| compound | space group | system | lab value | theory | remark | result |
|---|---|---|---|---|---|---|
| Zr5Al4 | P6_3/mcm | - | - | PBEsol | - | DOS within ~0.4 eV of EF 0.849 states/eV per atom |
| C14H12N2O4 | P-1 | - | - | DD-RSH-CAM | - | theoretical energy gap 5.82 eV |
| GeSi8C | R3m | - | - | PET-OMAD-S (machine-learned potential) | - | polycrystalline shear modulus in the Voigt-Reuss-Hill approximation 51.47 GPa; Young's modulus (Voigt–Reuss–Hill average) 130.7 GPa; elastic tensor component C11 159.6 GPa; elastic tensor component C12 58.08 GPa; elastic tensor component C13 53.49 GPa; elastic tensor component C33 208.9 GPa |
| FeCo2Ni | I-4m2 | - | - | HSE06 | - | DOS within ~0.2 eV of EF 0.307 states/eV per atom; spin polarization around the Fermi energy -38.46 %; largest atomic spin magnetic moment 3.242 Bohr magnetons |
| Mg4ZnHgAs4 | P3m1 | -4.5% [0001] uniaxial strain, lateral dimensions fixed | - | TASK | - | median photon energy hν for optical transitions 4.685 eV |
| ScHf2Fe9 | R-3m | +3% isotropic strain within the (0001) plane | - | PET-OMat-S (machine-learned potential) | - | volume 14.1 Å³/atom |
| Y5HfZn6 | Immm | - | - | r2SCAN | - | E_form -0.34 eV/atom |
| La4Pd3Rh | P-1 | +1% isotropic strain within the (001) plane | - | HSE06 | - | DOS within ~0.4 eV of EF 0.573 states/eV per atom; strain-induced change in total energy 1.480 meV per atom; mean in-plane normal stress in the tension-positive convention 0.907 GPa |
| Ba2Ca2SbBiSe | I4mm | - | - | HSE06 | - | theoretical minimum direct band gap 1.070 eV |
| Ge2H12Al2N2 | P21/c | - | - | rVV10 | - | me* 0.93 m_0 |
| SnS | P4/nmm | started as Cmce | SnS (Pnma): formation enthalpy = -100 kJ/mol (298 K) | LDA | doubtful: it includes the strain energy of another functional's geometry | E_form -0.41 eV/atom |
| TiMoCo6 | P-6m2 | pressure: 8 GPa | - | r2SCAN | - | volume 10.8 Å³/atom |
| Li4OBr2 | I4/mmm | +2% isotropic strain within the (110) plane | - | HSE06 | - | volume 15.5 Å³/atom |
| Rb2MnFeC6N6 | Fm-3m | - | - | HSE06 | - | net magnetization 0.06 μ_B/atom |
| RhCo7 | P-6m2 | -1.2% biaxial strain in the (11-20) plane | - | r2SCAN | - | strain component in the direction normal to (11-20) 1.344 % |
| PdInF6 | P-1 | - | - | r2SCAN | - | lattice constant a 5.030 Å; cell length b 5.085 Å; lattice parameter c 5.577 Å; density 5.126 g/cc; mean nearest-neighbour (NN) spacing 1.995 Å |